Simulation summary

At the LAK on r2SCAN geometries level, a Zn atom (bonded to 4 O; 3.47 Å from the defect) at an O vacancy holding two H (charge +2; as one H on metal and a hydroxyl; the missing O was bonded to 3 In and 1 Zn; nearest metals Zn at 1.7 Å, In at 2.2 Å, In at 2.3 Å, In at 2.5 Å and Zn at 3.0 Å) in InGaZnO4 in the amorphous phase (remark: such values missed their lab check; a learned potential made the glass) shows an electric quadrupole interaction constant C_Q(⁶⁷Zn) of -12.5 MHz. At the LAK on r2SCAN geometries level, a Zn atom (bonded to 4 O; to 5 O without the defect; 2.55 Å from the defect) at an O vacancy (charge +2; the missing O was bonded to 2 Ga and 2 Zn; nearest metals Zn at 2.4 Å, Ga at 2.4 Å, Zn at 2.5 Å, Ga at 3.0 Å and Zn at 3.1 Å) in In-Ga-Zn oxide (amorphous, 1:3:6 metal atomic ratio) (remark: such values missed their lab check; a learned potential made the glass) shows an electric quadrupole interaction constant C_Q(⁶⁷Zn) of 43.6 MHz. According to r2SCAN with semicore states, a Zn atom (bonded to 4 O at 1.88 to 1.99 Å) in In-Ga-Zn oxide (amorphous, 1:1:2 metal atomic ratio) (quenched sample no. 6, free of defects) (remark: such values missed their lab check; a learned potential made the glass; the sign means little, as η is near 1) has an electric quadrupole interaction constant C_Q(⁶⁷Zn) of 20.3 MHz. At the LAK on r2SCAN geometries level, a Zn atom (bonded to 4 O; 3.51 Å from the defect) at an O vacancy (charge +2; the missing O was bonded to 2 Ga and 2 Zn; nearest metals Ga at 2.1 Å, Zn at 2.4 Å, Zn at 2.8 Å, Ga at 3.0 Å and Zn at 3.4 Å) in Ga-Zn-O in the amorphous phase (Ga:Zn at. ratio 1:2) (remark: such values missed their lab check; a learned potential made the glass; includes a lasting rearrangement of the glass) shows an electric quadrupole interaction constant C_Q(⁶⁷Zn) of 21.3 MHz. According to r²SCAN, a Zn atom (bonded to 4 O; 3.43 Å from the defect) at an O vacancy holding one H (charge +1; as H on metal; the missing O was bonded to 2 In and 2 Zn; nearest metals Zn at 2.0 Å, Zn at 2.1 Å, In at 2.1 Å, In at 2.4 Å and Zn at 3.4 Å) in In-Zn-O in the amorphous phase (In:Zn at. ratio 1:2) (remark: such values missed their lab check; a learned potential made the glass; the sign means little, as η is near 1) has an electric quadrupole interaction constant C_Q(⁶⁷Zn) of -16.5 MHz and a quadrupolar asymmetry of 0.92. At the LAK on r2SCAN geometries level, a Zn atom (bonded to 4 O; to 5 O without the defect; 2.61 Å from the defect) at an O vacancy holding one H (charge +1; as H on metal; the missing O was bonded to 1 In, 1 Ga and 1 Zn; nearest metals Ga at 1.8 Å, In at 2.3 Å, Zn at 2.6 Å, Ga at 3.3 Å and Zn at 3.5 Å) in In-Ga-Zn oxide (amorphous, 2:1:1 metal atomic ratio) (remark: such values missed their lab check; a learned potential made the glass) shows an electric quadrupole interaction constant C_Q(⁶⁷Zn) of 31.3 MHz. At the LAK on r2SCAN geometries level, a Zn atom (bonded to 4 O; 2.52 Å from the defect) at an O vacancy holding one H (charge +1; as H on metal; the missing O was bonded to 4 Zn; nearest metals Zn at 1.7 Å, Zn at 2.0 Å, Zn at 2.4 Å, Zn at 2.6 Å and Zn at 3.4 Å) in amorphous In-Zn oxide (In:Zn = 1:3) (remark: such values missed their lab check; a learned potential made the glass; includes a lasting rearrangement of the glass) shows an electric quadrupole interaction constant C_Q(⁶⁷Zn) of 25.6 MHz. According to r²SCAN, a Zn atom (bonded to 5 O; to 6 O without the defect; 3.69 Å from the defect) at interstitial H (charge -1; as a hydroxyl; nearest metals In at 2.5 Å, In at 2.6 Å, In at 2.6 Å, In at 2.7 Å and Zn at 3.4 Å) in amorphous In-Ga-Zn oxide (In:Ga:Zn = 5:1:3) (remark: such values missed their lab check; a learned potential made the glass; it may ionize in a larger cell; metals trap two of the electrons, and in HSE06 such forms are almost never as stable as charge +1; includes a lasting rearrangement of the glass) has an electric quadrupole interaction constant C_Q(⁶⁷Zn) of 23.7 MHz and a quadrupolar asymmetry of 0.62. According to r²SCAN, a Zn atom (bonded to 5 O; 3.78 Å from the defect) at interstitial H (charge -1; as H on metal; nearest metals Zn at 1.7 Å, Zn at 1.8 Å, Zn at 2.2 Å, Zn at 2.7 Å and Zn at 2.9 Å) in In-Ga-Zn oxide (amorphous, 1:1:4 metal atomic ratio) (remark: such values missed their lab check; a learned potential made the glass; usually not the lowest form at this charge) has an electric quadrupole interaction constant C_Q(⁶⁷Zn) of 27.0 MHz and a quadrupolar asymmetry of 0.43. According to r²SCAN, a Zn atom (bonded to 4 O; 3.39 Å from the defect) at interstitial H (charge -1; as H on metal; nearest metals In at 1.8 Å, In at 2.1 Å, In at 2.7 Å, Zn at 3.1 Å and Zn at 3.4 Å) in In-Zn-O in the amorphous phase (In:Zn at. ratio 2:1) (remark: such values missed their lab check; a learned potential made the glass; usually not the lowest form at this charge) has an electric quadrupole interaction constant C_Q(⁶⁷Zn) of 21.6 MHz and a quadrupolar asymmetry of 0.68. According to r2SCAN with semicore states, a Zn atom (bonded to 4 O at 1.91 to 2.15 Å) in amorphous In-Ga-Zn oxide (In:Ga:Zn = 3:1:2) (defect-free, quenched sample 6) (remark: such values missed their lab check; a learned potential made the glass) has an electric quadrupole interaction constant C_Q(⁶⁷Zn) of -25.3 MHz. At the LAK on r2SCAN geometries level, a Zn atom (bonded to 5 O; 3.86 Å from the defect) at an O vacancy (charge +2; the missing O was bonded to 2 In and 2 Zn; nearest metals In at 2.2 Å, Zn at 2.2 Å, Zn at 2.2 Å, In at 2.3 Å and Zn at 3.6 Å) in In-Ga-Zn oxide (amorphous, 5:1:6 metal atomic ratio) (remark: such values missed their lab check; a learned potential made the glass; includes a lasting rearrangement of the glass) shows an electric quadrupole interaction constant C_Q(⁶⁷Zn) of -21.2 MHz. According to LAK on r2SCAN geometries, a Zn atom (bonded to 4 O; 3.27 Å from the defect) at interstitial H (charge -1; as H on metal; nearest metals Zn at 1.7 Å, Zn at 1.8 Å, Zn at 2.6 Å, Zn at 3.3 Å and Zn at 3.3 Å) in Ga-Zn-O in the amorphous phase (Ga:Zn at. ratio 1:5) (remark: such values missed their lab check; a learned potential made the glass; usually not the lowest form at this charge; the sign means little, as η is near 1) has an electric quadrupole interaction constant C_Q(⁶⁷Zn) of -25.9 MHz. At the r²SCAN level, a Zn atom (bonded to 4 O; 3.96 Å from the defect) at an O vacancy holding one H (charge +1; as H on metal; the missing O was bonded to 3 Ga and 1 Zn; nearest metals Ga at 1.8 Å, Ga at 2.2 Å, Ga at 2.3 Å, Zn at 2.3 Å and Ga at 2.9 Å) in In-Ga-Zn oxide (amorphous, 1:3:2 metal atomic ratio) (remark: such values missed their lab check; a learned potential made the glass) shows an electric quadrupole interaction constant C_Q(⁶⁷Zn) of 23.0 MHz and a quadrupolar asymmetry of 0.55. At the LAK on r2SCAN geometries level, a Zn atom (bonded to 4 O; 2.99 Å from the defect) at interstitial H (charge +1; as a hydroxyl; nearest metals Zn at 2.3 Å, In at 2.3 Å, Zn at 2.4 Å, Ga at 2.7 Å and Zn at 3.0 Å) in In-Ga-Zn oxide (amorphous, 2:1:3 metal atomic ratio) (remark: such values missed their lab check; a learned potential made the glass) shows an electric quadrupole interaction constant C_Q(⁶⁷Zn) of 18.1 MHz. According to r²SCAN, a Zn atom (bonded to 5 O; to 4 O without the defect; 2.48 Å from the defect) at interstitial H (charge +1; as a hydroxyl; nearest metals Zn at 2.5 Å, Zn at 2.5 Å, In at 2.5 Å, Ga at 2.8 Å and Ga at 2.8 Å) in In-Ga-Zn oxide (amorphous, 4:2:3 metal atomic ratio) (remark: such values missed their lab check; a learned potential made the glass) has an electric quadrupole interaction constant C_Q(⁶⁷Zn) of 30.3 MHz and a quadrupolar asymmetry of 0.69.